compound; symmetry; theory; net moment [μB per atom]
Ag2InGaTe2Se2; C2, No. 5; r2SCAN meta-GGA; 0.00